Calculated properties

With DFT (PBEsol), we obtain for the Ar-doped (10-11)[1-210] symmetric tilt GB in hcp Ru (areal solute density 1/0.66 nm⁻²) (remark: the same calculation in r2SCAN missed its lab check) an energy change on moving the solute from a substitutional site in bulk Ru to the most stable segregation site of -0.90 eV.